According to rVV10, MoSeTe (P6̄m2, no. 187) (applied [112̄0]–[0001] shear of +4.5%) has a strain-induced change in total energy of 2.144 meV per atom and a shear stress τ of 0.598 GPa. According to revTPSS, HfMoP₂ (Imm2, no. 44) has a theoretical E_gap of 0.00 eV. At the r2SCAN meta-GGA level, As₄Cd₃Nb₂ (P4̄3m, no. 215) shows an atomic volume of 24.3 Å³ per atom. According to HSE06@PBE, tetragonal S₂Si has a theoretical E_gap of 3.81 eV.